CmSI in R-3m by HSE06 hybrid DFT → theoretical direct gap E_g^dir 3.48 eV
Na3SrCrW2ReO12 in P1 by r²SCAN+U → theoretical direct gap E_g^dir 0.95 eV
BaSb2Te4 in P21/c by HSEsol → theoretical direct gap E_g^dir 1.01 eV, theoretical SOC-corrected band gap 0.70 eV, density 6.03 g/cm³, energy relative to the most stable decomposition products 17 meV atom⁻¹
Fe2WO6 in P-31m by HSE06 hybrid DFT → theoretical direct gap E_g^dir 2.98 eV
MgCdSe2 in I-42d by r²SCAN+rVV10 → theoretical direct gap E_g^dir 2.11 eV
Zn3O2 in P42/mcm by r2SCAN meta-GGA → theoretical direct gap E_g^dir 1.35 eV
BiUO4 in R-3m by HSE06 hybrid DFT → theoretical direct gap E_g^dir 2.91 eV, density 10.52 g/cm³
Li2InAlTe4 in Pc by HSE06 hybrid DFT → theoretical direct gap E_g^dir 2.72 eV
ZnCr2ZrSe6 in Pmma by r²SCAN+rVV10 → theoretical direct gap E_g^dir 0.60 eV
ScAlTiO5 in P21/c by r2SCAN meta-GGA → theoretical direct gap E_g^dir 3.99 eV
Cu7O4(AsO4)F4 in Fdd2 by HSE06 hybrid DFT → theoretical direct gap E_g^dir 1.64 eV
SrGePN3 in P3121 by r2SCAN meta-GGA → theoretical direct gap E_g^dir 1.94 eV
scheelite LiYF4 by HSE06 hybrid DFT → theoretical direct gap E_g^dir 10.34 eV [observed: optical gap = 10.7 eV (single crystal, reflection spectra)]
Li3AlF6 in Pm-3n by r²SCAN0 → theoretical direct gap E_g^dir 10.99 eV, density 2.51 g/cm³
calcite-type SrCO3 in R-3c by r2SCAN meta-GGA → theoretical direct gap E_g^dir 5.47 eV
Cd4GeTe6 in Cc by HSE06+D3 → theoretical direct gap E_g^dir 0.66 eV, theoretical SOC-corrected band gap 0.46 eV, density 6.26 g/cm³, energy relative to the most stable decomposition products 30 meV atom⁻¹
Bi2Cu2O5 in Iba2 by r²SCAN+rVV10 → theoretical direct gap E_g^dir 1.25 eV
NbWO4 in P2/c by r²SCAN+U → theoretical direct gap E_g^dir 1.68 eV
HBO2 in Pca21 by HSE06 hybrid DFT → theoretical direct gap E_g^dir 9.43 eV
K4GeO3(NH2)2 in P21/c by HSE06 hybrid DFT → theoretical direct gap E_g^dir 4.03 eV
LiBa4GaSb4 in P21 by r²SCAN+rVV10 → theoretical direct gap E_g^dir 0.72 eV
MnAlTaO6 in P42nm by HSE06 hybrid DFT → theoretical direct gap E_g^dir 2.47 eV, density 6.71 g/cm³, energy relative to the most stable decomposition products 34 meV atom⁻¹
Cu3FeRh4O9 in P-6m2 by r²SCAN+U → theoretical direct gap E_g^dir 1.17 eV
Zn2HfGeO6 in C2/m by HSE06 hybrid DFT → theoretical direct gap E_g^dir 4.22 eV, density 6.39 g/cm³